formula	space group	system	theory	remark	E_vac − E_CBM [eV]
BaSrCl₄	R3̄m	(112̄0) slab, 5.0 Å thick film	DFT-PBEsol	-	1.61
BiAlO₃	Pcca	(0 0 1) slab, 14.7 Å thick film	WC	-	3.60
MgTl₂SiTe₄	I4̄2m	(1 0 0) slab, 12.5 Å thick film	DFT-PBEsol	-	4.52
FrLiPo	P4/nmm	(1 0 0) slab, 12.9 Å thick film	hybrid DFT (HSE06)	-	2.23
RbKAg2Te2	P-3m1	(11-20) surface, 11.8 Å film	r²SCAN+D4	-	2.87
SnPtO₄	-	neutral oxygen vacancy (VO) (next to 1 Pt and 2 Sn) in a sheet, supercell of 36 atoms	MS-B86bl	doubtful	4.86
Ba₂Cu₂Cd₂S₅	C2/m	(1 0 0) slab, 19.9 Å thick film	DFT-PBEsol	-	2.61
BeTlBr₃	C2/m	(0 0 1) slab, 21.7 Å thick film	GAM	-	2.82
Cd₃O₂Cl₂	P2₁/c	(0 0 1) slab, 14.9 Å thick film	DFT (r2SCAN)	-	4.33
CaHgO₂	P6₃/mmc	(112̄0) slab, 8.9 Å thick film	DFT-PBEsol	-	2.51
InAl4Sb5	I-4m2	(100) surface, 4.4 Å film	HISS+SOC	-	3.56
AlSiP₃	Pnma	(0 0 1) slab, 9.1 Å thick film	DFT (r2SCAN)	-	4.91
Pb₃CdSnS₅	R3m	(112̄0) slab, 4.1 Å thick film	DFT (r2SCAN)	-	2.97
Ba₂HfO₄	I4/mmm	(0 0 1) slab, 20.0 Å thick film	r²SCAN+D3(BJ)	doubtful: the cell, or its vacuum, may be too small for this result	0.57
ZrBrCl	-	neutral Cl-on-Br antisite in a sheet, 36-atom cell	DFT (r2SCAN)	doubtful	3.05
Cd₂ZnSe₃	P3m1	(112̄0) slab, 10.5 Å thick film	hybrid DFT (HSE06)	-	3.99